Calculated properties

- alpha-Al2O3 in R-3c, Cd on Al's site, charge +1, spin 1, about C3 symmetry: r2SCAN on HSE06 geometries net spin on all the Al atoms -0.03 electrons, net spin on all the Cd atoms 0.24 electrons, net spin on all the O atoms 1.78 electrons
- aluminum nitride, zirconium–nitrogen complex (Zr_Al–N_i), charge -1, spin 1/2, about C1 symmetry: PBEsol on HSE06 geometries (remark: this charge is never the stable one) net spin on all the Al atoms 0.09 electrons, net spin on all the N atoms 0.91 electrons, net spin on all the Zr atoms 0.00 electrons